Simulation summary

r2SCAN+D3(BJ)-ATM predicts that rhombohedral KNbO3 [R3m] (+3% shear strain between [11-20] and [1-100]) has an E_strained − E_unstrained of 2.742 meV atom⁻¹ and a shear stress component of 2.266 GPa.

r2SCAN meta-GGA gives trigonal Ca2SF2 [P-3m1] (+3% shear, axes [0001] and [1-100]) an E_strained − E_unstrained of 2.471 meV atom⁻¹ and a shear stress component of 1.522 GPa.

DFT (PBEsol) gives wurtzite BP [P63mc] (-3% equibiaxial strain in (0001), other strain components zero) an E_strained − E_unstrained of 33.12 meV atom⁻¹ and an avg. in-plane stress (+ = tension) of -16.24 GPa.

DFT (PBEsol) predicts that orthorhombic Cs2Pd2PtSe4 [Fmmm] ((010) biaxial strain, ε = -1.5%) has an E_strained − E_unstrained of 1.263 meV atom⁻¹ and an avg. in-plane stress (+ = tension) of -0.485 GPa.